First-principles data

When gaseous Ga(iPr)3 (name: triisopropylgallium) is calculated with ωB97M-V//ωB97X-D3(BJ) (remark: not checked against measurements), the adiabatic ionization energy is 7.46 eV, the adiabatic electron affinity (AEA) is 0.11 eV and the vertical electron detachment energy of the anion is 0.81 eV.
When gaseous Mo(OMe)3 (name: trimethoxomolybdenum) is calculated with ωB97M-V//ωB97X-D3(BJ) (remark: not checked against measurements; a ground state's spin is unsure), the adiabatic ionization energy is 6.42 eV.
When gaseous LaBr (name: lanthanum monobromide) is calculated with ωB97M-V//ωB97X-D3(BJ) (remark: not checked against measurements; a ground state's spin is unsure; spin-contaminated), the adiabatic ionization energy is 5.62 eV, the EA_v is 0.85 eV and the adiabatic electron affinity (AEA) is 0.94 eV.
When gaseous RhS2 (name: rhodium disulfide) is calculated with r²SCAN-D4//ωB97X-D3(BJ) (remark: not checked against measurements; a ground state's spin is unsure; a species has a lower, rearranged form), the ionization energy (adiabatic, cation rearranged) is 7.63 eV and the EA_v is 2.56 eV.
When gaseous Ti(NMe2)2(OH)2 (name: bis(dimethylamido)dihydroxotitanium) is calculated with B2GP-PLYP-D3(BJ)//ωB97X-D3(BJ) (remark: not checked against measurements; spin-contaminated), the adiabatic ionization energy is 7.11 eV.
When gaseous GaMe2F (name: fluorodimethylgallium) is calculated with CCSD(T)//ωB97X-D3(BJ) (remark: not checked against measurements), the adiabatic ionization energy is 9.67 eV, the adiabatic electron affinity (AEA) is 0.19 eV and the vertical electron detachment energy of the anion is 1.15 eV.
When gaseous W(CO)2(N2) (name: dicarbonyl(dinitrogen)tungsten) is calculated with CCSD(T)//ωB97X-D3(BJ) (remark: not checked against measurements; a large triples correction), the adiabatic ionization energy is 7.60 eV.
We ran r²SCAN-D4//ωB97X-D3(BJ) on gaseous AlH2(nBu) (name: butyldihydridoaluminium) and found that its adiabatic ionization energy is 8.32 eV.
We ran CCSD(T)//ωB97X-D3(BJ) on gaseous BHEt (name: ethylhydridoboron) and found that its adiabatic ionization energy is 6.86 eV.
We ran r²SCAN-D4//ωB97X-D3(BJ) on gaseous SiCl2I (name: dichloroiodosilyl radical) and found that its adiabatic ionization energy is 7.71 eV.
When gaseous BCl2(NHtBu) (name: (tert-butylamino)dichloroborane) is calculated with r²SCAN-D4//ωB97X-D3(BJ) (remark: not checked against measurements), the adiabatic ionization energy is 9.01 eV.
When gaseous Si(O)HBr (name: bromohydridooxosilicon) is calculated with CCSD(T)//ωB97X-D3(BJ) (remark: the ion is at best metastable), the adiabatic ionization energy is 10.59 eV.
When gaseous Si(tBu)F (name: (tert-butyl)fluorosilicon) is calculated with ωB97M-V//ωB97X-D3(BJ) (remark: not checked against measurements), the adiabatic ionization energy is 8.01 eV.
When gaseous Al(CH2SiMe3)Cl2 (name: dichloro(trimethylsilylmethyl)aluminium) is calculated with ωB97M-V//ωB97X-D3(BJ) (remark: not checked against measurements), the ionization energy (adiabatic, cation rearranged) is 9.05 eV, the adiabatic electron affinity (AEA) is 0.78 eV and the vertical electron detachment energy of the anion is 1.87 eV.
When gaseous (CH3)2NC(NH)NCH(CH3)2 is calculated with ωB97M-V//ωB97X-D3(BJ) (remark: not checked against measurements), the ionization energy (adiabatic, cation rearranged) is 5.44 eV.
When gaseous BFI (name: fluoroiodoboron) is calculated with CCSD(T)//ωB97X-D3(BJ), the adiabatic ionization energy is 7.40 eV.
When gaseous CH3CHF (name: 1-fluoroethyl radical) is calculated with PBE0-D3(BJ)//ωB97X-D3(BJ), the adiabatic ionization energy is 7.92 eV.
When gaseous CH3CF2 (name: 1,1-difluoroethyl radical) is calculated with r²SCAN-D4//ωB97X-D3(BJ), the adiabatic ionization energy is 7.79 eV.
We ran B2GP-PLYP-D3(BJ)//ωB97X-D3(BJ) on gaseous CHF=CF (name: 1,2-difluorovinyl radical) (remark: a ground state's spin is unsure) and found that its adiabatic ionization energy is 9.78 eV.
We ran CCSD(T)//ωB97X-D3(BJ) on gaseous [CuF]2 (name: copper monofluoride dimer) (remark: not checked against measurements; a large triples correction) and found that its adiabatic ionization energy is 8.43 eV.
We ran ωB97M-V//ωB97X-D3(BJ) on gaseous SiF2(dmp) (name: (3-dimethylaminopropyl)difluorosilicon) (remark: not checked against measurements) and found that its adiabatic ionization energy is 4.33 eV.
When gaseous InI (name: indium monoiodide) is calculated with r²SCAN-D4//ωB97X-D3(BJ) (remark: not checked against measurements; the ion may have a lower form), the adiabatic ionization energy is 8.72 eV.
We ran ωB97M-V//ωB97X-D3(BJ) on gaseous Pt(CO)(NH3) (name: ammine(carbonyl)platinum) (remark: not checked against measurements) and found that its adiabatic ionization energy is 7.58 eV.
We ran B2GP-PLYP-D3(BJ)//ωB97X-D3(BJ) on gaseous AlCl2(NHtBu) (name: (tert-butylamido)dichloroaluminium) (remark: not checked against measurements) and found that its adiabatic ionization energy is 8.66 eV, its adiabatic electron affinity (AEA) is 0.65 eV and its vertical electron detachment energy of the anion is 1.97 eV.